Calculated properties

At the DFT-PBEsol level, HfZr5N6 [C2/m, monoclinic] shows a lattice parameter a of 5.565 Å, a length of lattice vector b of 9.644 Å, a unit cell dimension c of 5.563 Å, a mass per unit volume of 8.478 g/cm³, an average nearest-neighbor distance ⟨dNN⟩ of 2.251 Å and a cell angle beta (conventional cell) of 109.5 °.
At the DFT-PBE level, a neutral vacant Sb site (Va_Sb) (next to 3 Ga and 1 In) in In2GaSb3 [P3m1, trigonal] (simulation box of 24 atoms) (remark: doubtful) shows a density of states within about 0.4 eV of the Fermi energy of 0.169 states/eV per atom.
At the DFT (LDA) level, the (110) ordered GaP0.5Sb0.5 surface [Pmn2_1, orthorhombic] (d_slab = 10.7 Å) shows an E_vac − E_CBM of 4.1 eV.
According to MACE-MPA-0 (machine-learned potential), Ca3SiO [Pm-3m] has an incompressibility of 56 GPa.